crystal  symmetry  system  method  remark  result
AlN(101̄0) (one NH₂ per top Al, one H per top N) after HCl adsorption of 8.6 nm⁻²  -  removal of one surface atom as AlCl3(g), in-plane supercell area: 0.93 nm2  rev-vdW-DF2//r2SCAN+rVV10  not checked against measurements; a rebuilt layer, which a real surface needn't reach; an upper bound  lowest removal energy found among the sites, with any ligands supplied by the surface 3.50 eV
InGaZnO4  P2/m  Li on Zn's site next to Li on Zn's site, with its cations ordered, net spin 1 μB at charge +1 and 0 μB at charge 0  DFT-HSE06  the carrier changes its orbital on the way; from an extrapolated curve; such barriers missed their lab check, and real ones can be far lower  non-radiative electron-capture barrier by Marcus theory, starting from charge state +1 0.40 eV; Eb,p (classical, CC diagram, q = 0 before capture) 0.14 eV; hole capture barrier from Marcus theory (initial charge state 0) 0.13 eV
a-In–Ga–Zn–O with cation ratio In:Ga:Zn = 3:2:1  -  In atom (bonded to 5 O; 2.55 Å from the defect) at an O vacancy (charge +2; the missing O was bonded to 2 In, 1 Ga and 1 Zn; nearest metals In at 2.4 Å, In at 2.5 Å, Ga at 2.6 Å, Zn at 2.9 Å and Zn at 3.0 Å)  LAK on r2SCAN geometries  such values missed their lab check, which had only other elements; a learned potential made the glass  nuclear quadrupole interaction constant C_Q(¹¹⁵In) -272 MHz
H-covered Ge(110)  -  reaction SiH3CH3(g) + H* → SiH2CH3* + H2(g) (exchange with a surface group; the two bonds swap partners) at a surface Ge atom, 1.36 nm² cell  ωB97M-V//r2SCAN+rVV10 with a CCSD(T) cluster correction  not checked against measurements  binding energy before reaction (negative if bound) -0.24 eV; overall reaction energy, from separated reactants to separated products -0.30 eV; product-complex energy relative to the separated reactants (products adsorbed, not yet desorbed) -0.34 eV; energy needed to release the adsorbed product into the gas phase 0.04 eV
F/NH-terminated β-Si₃N₄(0001) (6.0 F/nm², 6.0 NH/nm²)  -  etch step (*N)SiF3 + HF(g) + HF(g) → *NH + HF(g) + SiF4(g) (HF breaking the last Si-N back bond, with a second HF as the proton's relay; once the site has reacted with 2 HF), lateral cell size: 1.50 nm²  r2SCAN+rVV10  one edge is a state of the slab's back  calculated Eg of the thin slab before reaction, surface states included 4.62 eV; calculated thin-slab band gap including surface states after the reaction step and removal of any gaseous product 4.60 eV
ordered ZnSe₀.₂₅S₀.₇₅  P4̄3m, no. 215  iron-for-zinc substitution (FeZn), ordered alloy  r2SCAN with HSE06 band edges  such peaks were too low in GaN; this method missed its lab check on levels  emission peak energy for radiative electron capture in charge state +1 1.80 eV
Rh(C2H4)2(acac) adsorbed on Rh(111) precovered with 1.3 acac per nm²  -  1.57 nm² cell, acac: acetylacetonate  r2SCAN+rVV10//rev-vdW-DF2  the same calculation in rev-vdW-DF2 missed its lab check on clean surfaces; the slab's lower magnetic state isn't used  ΔE_ads (negative for stable adsorption) -2.95 eV
gaseous Si(NEt2)  -  name: (diethylamido)silicon  binary-encounter-Bethe (BEB) theory on G0W0 levels//ωB97X-D3(BJ)  not checked against measurements  total electron-impact ionization cross section at 8 eV 0.429 Å²; total electron-impact ionization cross section at 10 eV 1.05 Å²; total electron-impact ionization cross section at 12 eV 2.00 Å²; total electron-impact ionization cross section at 15 eV 3.92 Å²; total electron-impact ionization cross section at 20 eV 7.93 Å²; total electron-impact ionization cross section at 30 eV 13.5 Å²
a-In–Ga–Zn–O with cation ratio In:Ga:Zn = 2:3:1  -  O atom (neighbours Ga at 1.86 Å (which has 3 O), Ga at 1.90 Å (4 O), In at 2.48 Å (5 O); 3.23 Å from the defect) at an O vacancy holding one H (charge 0; as H on metal; the missing O was bonded to 1 In, 2 Ga and 1 Zn; nearest metals Ga at 1.9 Å, Zn at 2.1 Å, Ga at 2.5 Å, In at 2.7 Å and Ga at 3.3 Å)  HSE06 on r2SCAN geometries  not checked against measurements; a learned potential made the glass; it may ionize in a larger cell; this form is never the stable one in HSE06  ¹⁷O isotropic hyperfine coupling constant -107 MHz; oxygen-17 principal hyperfine parameter A of smallest magnitude -93.0 MHz; ¹⁷O hyperfine principal value (intermediate in magnitude) -93.0 MHz; largest-magnitude ¹⁷O A-tensor principal component -134 MHz
oxygen vacancy (V_O) in the vicinity of the GeO₂/Ge(001) interface  -  d = 2.7 Å from interface 1 into a-GeO₂, local coordination 2 × Ge  DFT-HSE06  one site in one model; includes a wider rearrangement of the stack; the carrier is trapped on other atoms nearby; its rebonding leaves an atom further out short of a bond; not converged with the cell's size; a charge may be bound only by the small cell; this method missed its lab check  U_eff (q = -1) -0.85 eV
sapphire (alumina)  -  technetium-for-aluminum substitution (TcAl), charge +3, spin 1/2, about C1 symmetry, nucleus: Al with 6 O at 1.84 to 1.95 Å, 3.35 Å from the atom with the most spin  DFT-HSE06  -  Voronoi atomic spin population ρ 0.004 electrons; net s-electron spin within the atom's projector augmented-wave sphere 0.001 electrons; p-orbital spin population in the atom's PAW sphere 0.002 electrons; atomic d spin population ρd (PAW sphere) 0.001 electrons
nickel monoaluminide  Pm3̄m, no. 221  Cl on one Ni site paired with O displaced from the center of a second, vacant Ni site, CsCl structure, 108-atom host supercell, relaxed distance 3.03 Å, ideal site distance 2.86 Å, no common host neighbors, O with 4 Al and 1 Ni neighbors  PBEsol on rescaled r2SCAN geometries  not checked against measurements; may include binding to the vacancy beside O; the interaction reaches far, so further shells and periodic images may matter  binding energy Eb (positive values indicate an attractive interaction) 0.457 eV
vacuum-separated ZrO₂ (111) slab containing 6 cation planes and constructed from the non-centrosymmetric orthorhombic structure (space group Pca2_1)  -  polar axis [001], (1×2) slab, 2 OH⁻/H⁺ adsorbed on the positive/negative faces and 1 Zr-site Si per 92 Å² cell, dopants in the first cation layer of the negatively polarized face  one-shot HSE06 on r2SCAN+rVV10 orbitals and geometries  not checked against measurements; sensitive to the arrangement of H; the k-mesh can miss a band edge  ionization energy at the positive polar face 7.15 eV; ionisation energy at the polarisation's negative face 7.17 eV; electron affinity of the positive polar surface 1.85 eV; χ (P⁻ surface) 1.87 eV; calculated bandgap (counting any surface states) 5.30 eV
isolated Bi adatom on Au(111) at an A step (square microfacet)  -  -  transition-state theory on r2SCAN+rVV10  this method missed its lab check on barriers  terrace diffusion hop rate per path at 25 °C 5.5e+09 s⁻¹; terrace diffusion hop rate per path at 100 °C 1.7e+10 s⁻¹; terrace diffusion hop rate per path at 250 °C 6.4e+10 s⁻¹
pristine Co(0001)  -  surface Co atom (bonded to 9 Co, and to Cl and Ti of the adsorbate; 0.1 Å above the adsorbate-free surface's top heavy atom; one of 2 alike) beside the adsorbed product of the step TiCl3* → TiCl2* + Cl* (earlier: TiCl4 dissociates at its bond to Cl), coverage 1.19 × 10¹⁴ cm⁻²  r2SCAN on r2SCAN+rVV10 geometries  the product may have lower forms  net Bader charge of the cobalt atom in the ground state 0.08 e; final-state Bader charge of Co, including the core-hole charge -0.03 e; ground-state μ_spin(Co) 1.82 μB; m_spin at the Co site (core hole present) 0.50 μB
(101) surface of α-cristobalite SiO₂ with 4.9 Q³ silanols/nm²  -  band of the Si-O stretch of OH bonded to Si (2 modes per cell) at the reacting site after the step O-MoCl4* + H2O → O-MoCl3(OH)* + HCl (earlier: MoCl5 binds at O-H and loses Cl as HCl), slab model with a cell area of 1.6 nm²  DFT-PBEsol  the product may have lower forms  bond length averaged over the stretching bonds 1.642 Å
layered hexagonal GaN co-doped with 4.17 cat% Be and 4.17 cat% Zr, held flat  -  fully relaxed, single Ga₄₄Be₂Zr₂N₄₈ SQS  HSE06 on r2SCAN+rVV10 geometries  this method missed its lab check  calculated bandgap (counting any defect levels) 2.70 eV
silicon  -  gold–lithium defect pair (Au_Si–Liᵢ), total magnetization (μB): 3 for q = +1, 2 for q = 0  DD-r2SCAN  the spin is unsure  ΔQ (+1/0) 1.10 amu^½ Å; largest single-atom relaxation between charge states +1 and 0 0.06 Å
a Wulff-shaped particle of non-polar orthorhombic (Pbcn) Hf0.5Zr0.5O2  -  with water at a chemical potential of -1.0 eV from a free molecule's energy at 0 K, from bulk and surface energies alone  PBEsol on r2SCAN+rVV10 geometries  the same calculation in r2SCAN+rVV10 missed its lab check; rough under about 2 nm  equivalent sphere diameter below which it is more stable than the monoclinic (P21/c) phase (at that phase's density) 0.57 nm
monoclinic hafnium oxide  P2₁/c, no. 14  indium–silicon defect pair (InHf–SiHf), charge -1, atom: O with 1 Si at 1.63 Å, 1 Hf at 2.04 Å and 1 In at 2.23 Å, 1.6 Å from the defect  HSE06 ΔSCF on r2SCAN geometries  such values missed their lab check  O 1s binding energy shift with respect to the corresponding site in the pristine bulk 0.59 eV; O 1s binding energy minus its site-averaged value in the defect-free lattice 0.33 eV
monoclinic zirconia  -  gallium–niobium defect pair (GaZr–NbZr), charge -1, spin 1/2, about C1 symmetry, nucleus: Zr with 7 O at 2.06 to 2.27 Å, 3.43 Å from the atom with the most spin  DD-PBE0 on HSE06 geometries  -  Voronoi atomic spin population ρ 0.007 electrons
amorphous oxide of In and Zn in the atomic ratio 1:3  -  In atom (neighbours O at 2.09, 2.09, 2.11, 2.17 and 2.43 Å; nearest metal Zn at 2.83 Å; 4.85 Å from the defect) at an O vacancy holding one H (charge 0; as H on metal; the missing O was bonded to 4 Zn; nearest metals Zn at 1.9 Å, Zn at 2.1 Å, Zn at 2.1 Å, Zn at 2.7 Å and Zn at 3.3 Å)  LAK on r2SCAN geometries  not checked against measurements; a learned potential made the glass; the structure isn't a minimum in HSE06; it may ionize in a larger cell; the isotropic part lacks core polarization; this form is never the stable one in HSE06  ¹¹⁵In hyperfine tensor average (Axx + Ayy + Azz)/3 96.0 MHz; principal hyperfine parameter Aii of ¹¹⁵In (smallest in magnitude) 94.0 MHz; principal ¹¹⁵In hyperfine coupling constant of intermediate magnitude 95.0 MHz; ¹¹⁵In A-tensor principal value (largest by absolute value) 98.0 MHz
a Si dangling bond (backed by three O) near the interface of SiO2 on Si0.75Ge0.25(001) strained to Si  -  3.6 Å into the amorphous SiO2 from interface 2, total charge 0, reaction: Si• + H2O → Si-OH + H  DFT-HSE06  one path at one site in one model; the bonds that change differ from those named; the released atom ends up bonded, not free; not checked against measurements  relative energy of the transition state (zero: separated neutral dangling bond and H₂O gas molecule) 0.40 eV; final-state energy relative to the isolated neutral dangling bond and gas-phase H₂O -1.58 eV
N_O defect near the interface between amorphous Al₂O₃ and the amorphous InGaZn₄O₇ beneath it  -  2.2 Å into the a-InGaZn₄O₇ from interface 1  DFT-HSE06  one site in one model; includes a wider rearrangement of the stack; this method missed its lab check  +5/+4 trap level above the valence band edge of amorphous InGaZn₄O₇ 1.15 eV; +4/0 trap level above the valence band edge of amorphous InGaZn₄O₇ 1.44 eV